Calculated properties

Compound	Symmetry	Case	Method	Remark	Result	experiment
(100) YRh2B2C surface	I4/mmm, no. 139	film 9.4 angstroms in thickness	r²SCAN+SOC	-	electron work function 4.23 eV	-
cesium magnesium iodide	P6_3/mmc, no. 194	-	DFT (LDA)	-	calculated lowest direct bandgap 3.072 eV	band gap 4.8 eV (CsNiCl3 type, approximate value)
YSc4InN6	Pm, no. 6	C_N center (next to 1 In, 3 Sc and 2 Y), substitution level 1/12	mBEEF	doubtful: the moment doesn't fit the electron count, so bands are partly filled on this k-mesh	total spin magnetic moment of the cell 0.684 μB; largest atomic spin magnetic moment 0.180 μB	-
Cd3HgGe2Te8	C2	-	DFT-r2SCAN	-	CBM effective mass 0.17 m₀	-
ScMnFe4	F-43m, no. 216	Ru_Fe center, substitution level 1/16	DFT (LDA)	doubtful: it includes the strain energy of another functional's geometry	energy of substitution -0.56 eV	-
BaVNiP2	I-4m2, no. 119	-	DFT-r2SCAN	-	volume per atom 19.5 Å³ per atom	-
(010) BaPdO3 surface	C2/m, no. 12	film 11.3 angstroms in thickness	DFT-HSE06	-	ionization potential (IP) 5.95 eV	-
(100) YRuSi surface	P4/nmm, no. 129	film 10.4 angstroms in thickness	PET-OMAD-S (machine-learned potential)	-	specific surface energy 1.74 J m-2	-
(010) thallium manganese chloride surface	Pnma, no. 62	film 5.6 angstroms in thickness	DFT-r2SCAN	-	total magnetic moment per atom 1.00 Bohr magnetons per atom	-
yttrium iodide	R-3, no. 148	sheet, 1L nanosheet	HSE06+D3	-	calculated band-gap energy 4.07 eV	-
CaCu2Bi2O4Se2	I4/mmm	-	SOGGA11	-	electronic density of states near the Fermi level (within about 0.4 eV) 0.498 states/eV per atom	-
Fe3ZnAl4	P4/mmm, no. 123	neutral C_i center, pure-element reservoirs, 32-atom supercell	DFT-r2SCAN	doubtful	E_form -0.69 eV	-
TaGeTe4	Cmc2_1, no. 36	sheet, thickness of 2 layers	r²SCAN+D3(BJ)	-	electronic density of states near the Fermi level (within about 0.2 eV) 0.408 states/eV per atom	-
Li2AgAsS4	I-42m, no. 121	-	MACE-MPA-0+D3(BJ) (machine-learned potential)	without LO-TO splitting	ω_max(Γ) 415 cm^-1	-
(010) ScWO4 surface	Cmmm, no. 65	film 3.5 angstroms in thickness	DFT-PBEsol	-	electronic density of states near the Fermi level (within about 0.2 eV) 0.637 states/eV per atom	-
ordered Ba1.5Ca0.5ZnNSb	Pm, no. 6	-	optB88-vdW	-	CBM effective mass 0.82 m₀	-
(11-20) PtAg3 surface	R-3m, no. 166	film 8.4 angstroms in thickness	DFT-HSE06	doubtful: it includes the strain energy of another functional's geometry	specific surface energy 1.14 J m-2	-
YFeF6	C2/m, no. 12	-	rVV10	-	calculated band-gap energy 1.34 eV	-
ordered Hf0.125Zr0.875N	P-6m2, no. 187	O_N center (site 1 of 4), 12.5% O doping	DFT-PBEsol	-	electronic density of states near the Fermi level (within about 0.4 eV) 0.292 states/eV per atom	-
ScZrIn	I4mm	-	DFT-r2SCAN	-	electronic density of states near the Fermi level (within about 0.2 eV) 0.659 states/eV per atom; Fermi velocity averaged over the Fermi surface 3.624 10⁵ m/s	-
Ti2Fe3Sb2	R3m	(11-20) surface, 6.3 Å film	DFT-PBEsol	-	electron work function 4.26 eV	-
CsGdMnSe3	Cmcm	Cl substituting for Se (next to 2 Mn), 1 in 18	HISS	not the ground state	calculated maximum bandgap in the neighbourhood of the Fermi energy 2.219 eV; total spin magnetic moment of the cell 71 μB; largest atomic spin magnetic moment 7.044 μB	-
CsCdAs	-	(100) film, ~9 Å thick, indexed on the ordered crystal's axes	DFT (LDA)	-	calculated band-gap energy 0.33 eV	-
Mg4YAu5	P4/mmm, no. 123	-	r²SCAN+SOC	-	electronic density of states near the Fermi level (within about 0.4 eV) 0.343 states/eV per atom	-